Computed values

| Compound | Space group | Functional | 450 nm reflectance [%] | 550 nm reflectance [%] | 633 nm reflectance [%] | 650 nm reflectance [%] |
|---|---|---|---|---|---|---|
| MgPd<sub>6</sub>As | P4/mmm, #123 | r²SCAN | 65 | 64 | 63 | 63 |
| TiV<sub>8</sub>W<sub>3</sub> | P3m1, #156 | r²SCAN | 60 | 59 | 61 | 61 |
| ThNi2Al3 | P6/mmm | r²SCAN | 44 | 53 | 57 | 56 |
| MgPd<sub>12</sub>Bi<sub>3</sub> | P4/mmm, #123 | r²SCAN | 65 | 67 | 65 | 64 |
| CaY<sub>5</sub>In<sub>6</sub> | Immm, #71 | r²SCAN | 64 | 61 | 59 | 59 |
| LaRh<sub>4</sub>Zn<sub>8</sub> | I4/mmm, #139 | r²SCAN | 50 | 49 | 53 | 55 |
| CaZnSi | Pnma, #62 | r²SCAN | 57 | 55 | 49 | 49 |
| Rh6CuIn5 | Cmmm | r²SCAN | 48 | 54 | 55 | 55 |